Simulation summary

Formula, Symmetry, System, Functional, Result, observed
hexagonal La2O3, P-3m1, -0.75% uniaxial strain along [1-100], r2SCAN0, calculated lowest direct bandgap 6.494 eV; E(ε) − E(0) 0.181 meV per atom; uniaxial tensile stress (negative in compression) -0.690 GPa, "La2O3 (C-form, Ia-3): optical gap 5.6 eV (film, onset of strong absorption, UV absorption edge)"
dilead silicate (Pb2SiO4), No. 139, -, mBJ, calculated lowest direct bandgap 3.168 eV, -
ordered Mg0.5Zn0.5Se, No. 160, at 1.5 GPa, MGGAC, calculated lowest direct bandgap 3.163 eV, -
CsZn2BO3Cl2, R32, -1% biaxial strain in the (0001) plane, evGW@r2SCAN, calculated lowest direct bandgap 8.097 eV, -